Calculated properties

[r2SCAN+rVV10//rev-vdW-DF2] CH3C(C)C adsorbate on Rh(111) (remark: the same calculation in rev-vdW-DF2 missed its lab check; the slab's lower magnetic state isn't used): energy of formation from CH4(g) and H2(g) = 4.50 eV
[r2SCAN+rVV10//rev-vdW-DF2] the reaction Co(acac)2(g) + 3 SiH2Cl2(g) → CoSi2(s) + CH3CHCHC(CH3)O(g) + CH3CCH(g) + SiCl2(g) + HCHO(g) + CO(g) + 4 HCl(g) + H2O(g), acac: acetylacetonate (remark: this method missed its lab check, putting depositions too far uphill): electronic energy change of the reaction, ΔE = 8.15 eV, reaction free energy at 200 °C with each gas at 1 bar = 3.48 eV, reaction free energy at 300 °C with each gas at 1 bar = 2.58 eV, reaction free energy at 400 °C with each gas at 1 bar = 1.67 eV
[B2GP-PLYP-D3(BJ)//ωB97X-D3(BJ)] gas-phase dissociative ionization e⁻ + Sn(hmds) → Sn + hmds⁺ (rearranged) + 2 e⁻, hmds: bis(trimethylsilyl)amido (remark: not checked against measurements; an atom's spin-orbit lowering may be too small): reaction threshold energy from thermochemistry at 0 K = 8.97 eV
[DFT (PBEsol)] Al adatom on Al-terminated D023 Al3Zr(001), unreconstructed surface, lowest-energy termination (remark: not checked against measurements; this ideal face wouldn't be stable in equilibrium): effective formation energy for the stoichiometric composition of the bulk at 300 °C, relative to that bulk = 0.23 eV